Simulation summary

r2SCAN+rVV10//rev-vdW-DF2 run on bond cleavage in C2H6* yielding C2H5* + H* on ε-TaN(10-11) terminated by N atoms (remark: the same calculation in rev-vdW-DF2 missed its lab check) finished: forward activation barrier from the adsorbed reactant = 0.35 eV, apparent activation energy relative to the gas-phase reactant = -0.34 eV
r2SCAN+rVV10//rev-vdW-DF2 run on the reaction Rh(CH3C(O)CHC(CH2)O)(acac)* → Rh(acac)* + CH3C(O)CHC(CH2)O* on Si-terminated MnP-type RhSi(011) (axes b < a < c), acac: acetylacetonate (remark: the same calculation in rev-vdW-DF2 missed its lab check; the surface itself rearranges; the saddle is mainly another motion than the bond's breaking) finished: forward activation barrier from the adsorbed reactant = 0.16 eV
rev-vdW-DF2 run on the reaction Si(CH3)(OC(CF3)(CHC(CF3)(O)))* → hfac* + SiCH3* on Ir(111), hfac: hexafluoroacetylacetonate (remark: this method missed its lab check) finished: forward activation barrier from the adsorbed reactant = 0.59 eV
rev-vdW-DF2 run on surface reaction AlCl2_ads → AlCl_ads + Cl_ads on single-crystal W(110) (remark: this method missed its lab check; a pose with a barely broken bond is lower) finished: forward activation barrier from the adsorbed reactant = 0.04 eV
r2SCAN+rVV10//rev-vdW-DF2 run on elementary step Al(CH3CH(CH2)CH3)3Cl* → Al(CH3CH(CH2)CH3)2Cl* + CH3CH(CH2)CH3* over the Al–Sc-terminated (111) surface of Al3Sc (remark: the same calculation in rev-vdW-DF2 missed its lab check) finished: forward activation barrier from the adsorbed reactant = 0.74 eV
rev-vdW-DF2 run on the reaction NH* → H* + N* on Hf/N-terminated HfN(100) (remark: this method missed its lab check; the program warned about an electronic state) finished: forward activation barrier from the adsorbed reactant = 2.07 eV
rev-vdW-DF2 run on H atom transfer from adsorbed CH2CC to the Al-terminated Al3Ta(110) surface, leaving CHCC* (remark: this method missed its lab check) finished: forward activation barrier from the adsorbed reactant = 1.16 eV
rev-vdW-DF2 run on surface reaction SiHCl2_ads → SiCl2_ads + H_ads on single-crystal Ni(111) (remark: this method missed its lab check; the saddle is mainly another motion than the bond's breaking) finished: forward activation barrier from the adsorbed reactant = 0.06 eV
r2SCAN+rVV10//rev-vdW-DF2 run on surface reaction CH3NC(CH3)NCH_ads → CH3NC(CH3)NC_ads + H_ads on single-crystal Cu(111) (remark: the same calculation in rev-vdW-DF2 missed its lab check) finished: forward activation barrier from the adsorbed reactant = 1.00 eV
RPBE//rev-vdW-DF2 run on the reaction Nb(CH3)Cl* → NbCl* + CH3* on Si-terminated NbSi2(10-12) finished: forward activation barrier from the adsorbed reactant = 0.50 eV
r2SCAN+rVV10//rev-vdW-DF2 run on PF2* → PF* + F* on the Si-terminated (10-11) surface of hexagonal MoSi2 (remark: the same calculation in rev-vdW-DF2 missed its lab check; the surface itself rearranges) finished: forward activation barrier from the adsorbed reactant = 0.75 eV
r2SCAN+rVV10//rev-vdW-DF2 run on H atom transfer from adsorbed CH3C(CH)C(CH2)CH2 to the Al-terminated RuAl(100) surface, leaving CH3C(C)C(CH2)CH2* (remark: the same calculation in rev-vdW-DF2 missed its lab check) finished: forward activation barrier from the adsorbed reactant = 1.60 eV